Computed values

r2SCAN+rVV10 gives a neutral vacancy on the Cr sublattice (V_Cr) (next to 1 C) in monoclinic Nb₂Cr₂CN [P2₁/m] (24-atom supercell, referenced to the pure elements) (remark: doubtful: it includes the strain energy of another functional's geometry) an energy of formation of 3.26 eV.
MACE-MPA-0+D3(BJ) (machine-learned potential) predicts that a neutral vacancy on the S sublattice (V_S) in stannite Cu₂HgGeS₄ [I-42m] (+1.5% biaxial (001) strain, 32-atom supercell, elemental reference states) has an energy of formation of 1.84 eV.